Simulation summary

Calculations on Cs2NaIrH6 (space group Fm-3m) with GGA-PBE yield a density of 4.85 g/cm³ and a cohesive energy of 2.64 eV/atom. With r²SCAN, we obtain for Th3Os3Ir4B2 (space group R3m) a density of 17.29 g/cm³, an energy above competing phases of 115 meV/atom, a cohesive energy of 7.52 eV/atom and a states at Fermi level of 0.81 per eV per atom. With r²SCAN, we obtain for Ti(SeO3)2 (space group P21/c) a density of 3.94 g/cm³, an energy above competing phases of -55 meV/atom and a cohesive energy of 4.61 eV/atom. Calculations on Ca16Pd3SnO24 (space group P2/m) with r²SCAN yield a density of 4.00 g/cm³, an energy above competing phases of 92 meV/atom and a cohesive energy of 5.20 eV/atom. Calculations on SrLaTiO4 (space group Fmm2) with r2SCAN+U yield a density of 5.74 g/cm³ and an energy above competing phases of 23 meV/atom. With r²SCAN, we obtain for LaBiSb4 (space group P21/m) a density of 7.09 g/cm³, an energy above competing phases of 27 meV/atom, a cohesive energy of 3.23 eV/atom and a states at Fermi level of 0.26 per eV per atom. Calculations on MgAl2O4 (space group Pmma) with r²SCAN yield a density of 3.55 g/cm³ and a cohesive energy of 6.11 eV/atom. In experiments on MgAl2O4 (Fd-3m), the density is 3.6 g/cm³ and the cohesive energy is 6.101 eV per atom. With r²SCAN, we obtain for MnRuSn4 (space group I422) a density of 8.71 g/cm³, an energy above competing phases of 40 meV/atom, a cohesive energy of 3.83 eV/atom and a states at Fermi level of 0.44 per eV per atom. With LAK, we obtain for Li3AlP2 (space group Ibam) a density of 1.82 g/cm³ and an energy above competing phases of -67 meV/atom. When Li3AlP2 (orthorhombic CaF2 superstructure, Ibca) is measured, the density is 1.9 g/cm³ (pycnometry). With GGA-PBE, we obtain for ScBe2C2 (space group P-3m1) a density of 3.16 g/cm³, an energy above competing phases of 62 meV/atom, a cohesive energy of 5.72 eV/atom and a states at Fermi level of 0.37 per eV per atom. Calculations on ilmenite-type calcium metaplumbate with GGA-PBE yield a density of 6.55 g/cm³, an energy above competing phases of -19 meV/atom and a cohesive energy of 4.60 eV/atom. Calculations on Ac3Au3Sb4 (space group I-43d) with r2SCAN+rVV10 yield a density of 10.40 g/cm³ and a cohesive energy of 4.49 eV/atom. Calculations on FeScO2(OH)2 (space group Fdd2) with r2SCAN+U yield a density of 3.93 g/cm³ and an energy above competing phases of 39 meV/atom. With r²SCAN, we obtain for Cs3NO4 (space group P-43m) a density of 4.47 g/cm³, an energy above competing phases of 206 meV/atom and a cohesive energy of 3.17 eV/atom. Calculations on NaAlSn2 (space group C2221) with GGA-PBE yield a density of 4.22 g/cm³, an energy above competing phases of 4 meV/atom and a cohesive energy of 2.82 eV/atom. Calculations on Hg3Te2S (space group C2) with r2SCAN+rVV10 yield a density of 8.50 g/cm³, an energy above competing phases of 25 meV/atom and a cohesive energy of 1.88 eV/atom.